At the PBEsol level, GeSi3Ti3Zr in Pm ((001) plane strained biaxially by +1.6%) shows a density of states within about 0.2 eV of the Fermi level of 0.299 states/eV per atom, an energy relative to the unstrained cell of 6.482 meV/atom and a mean in-plane stress, positive in tension of 4.192 GPa.
At the MS2 level, an ultrathin sheet of BiSe4Ta shows a density of states within about 0.2 eV of the Fermi level of 0.285 states/eV per atom.
At the r2SCAN level, AlAs2Sb in P3m1 (remark: doubtful) shows a density of states within about 0.2 eV of the Fermi level of 0.135 states/eV per atom.
According to PBE, Mg2ZnPd in Fm-3m has a density of states within about 0.2 eV of the Fermi level of 0.306 states/eV per atom and a mean Fermi velocity of 11.12 10⁵ m/s.
According to PBEsol, ordered CdSe0.5Te0.5 in R-3m ((0001) plane strained biaxially by +2.4%) has a density of states within about 0.2 eV of the Fermi level of 0.371 states/eV per atom, a mean Fermi velocity of 4.167 10⁵ m/s, an energy relative to the unstrained cell of 7.192 meV/atom and a mean in-plane stress, positive in tension of 1.839 GPa.
At the LDA level, ordered Nb0.5Ta0.5C in P4/mmm shows a density of states within about 0.2 eV of the Fermi level of 0.325 states/eV per atom and a mean Fermi velocity of 8.738 10⁵ m/s.
According to r2SCAN, ordered Ta0.4Nb0.6N in C2/m (2 GPa) has a density of states within about 0.2 eV of the Fermi level of 0.378 states/eV per atom.
At the r2SCAN level, NiAs-type MoN in P63/mmc (+1.2% uniaxial strain along [0001]) shows a density of states within about 0.2 eV of the Fermi level of 0.466 states/eV per atom and a mean Fermi velocity of 7.056 10⁵ m/s.
According to PBE, B2 RhAl in Pm-3m has a density of states within about 0.2 eV of the Fermi level of 0.285 states/eV per atom and a mean Fermi velocity of 5.501 10⁵ m/s.
At the BLYP level, ordered Hf0.5Zr0.5N in C2/m (under uniaxial strain of -3% in the [001] direction) shows a density of states within about 0.2 eV of the Fermi level of 0.275 states/eV per atom.
At the LDA (VWN) level, CoPdPt in Imm2 shows a density of states within about 0.2 eV of the Fermi level of 0.971 states/eV per atom, a mean Fermi velocity of 3.376 10⁵ m/s, a spin polarisation near the Fermi level of -50.83 % and a largest spin moment on one atom of 1.953 μB.
According to LDA, CdH4Pb in P4/mmm has a density of states within about 0.2 eV of the Fermi level of 0.134 states/eV per atom.
At the LAK level, Pt4SiGe3 in Pm (+3% biaxial strain in the (001) plane) shows a density of states within about 0.2 eV of the Fermi level of 0.239 states/eV per atom.
At the PBEsol level, W3Mo2N5 in P-6m2 (+1.6% uniaxial strain along [11-20], other dimensions held) shows a density of states within about 0.2 eV of the Fermi level of 0.567 states/eV per atom, an energy relative to the unstrained cell of 4.962 meV/atom and a uniaxial stress, positive in tension of 9.789 GPa.
According to LDA, ZnIr in Pm-3m has a density of states within about 0.2 eV of the Fermi level of 0.877 states/eV per atom, a mean Fermi velocity of 4.743 10⁵ m/s, a shear modulus (Hill average) of 105.5 GPa, a Young's modulus (Hill average) of 279.8 GPa, an elastic constant C11 of 344.6 GPa and an elastic constant C12 of 229.3 GPa.
According to PBE, a sheet of TiVS4 has a density of states within about 0.2 eV of the Fermi level of 0.551 states/eV per atom and a spin polarisation near the Fermi level of 13.26 %.